Computed values

At the ωB97X-D3(BJ) level, the gas-phase oxidative addition Rh(EtCp)(CO) + HBr → RhH(EtCp)Br(CO) shows a distance in the product between the formerly bonded Br and H atoms of 2.75 angstrom, a residual Br···H Mayer bond order in the product after cleavage of that bond of 0.00, a length of the newly formed Rh–Br bond in the product of 2.45 angstrom, a Mayer bond order of the product's new rhodium–bromine bond of 0.84, a length of the newly formed Rh–H bond in the product of 1.54 angstrom and a Mayer bond order of the product's new rhodium–hydrogen bond of 0.85.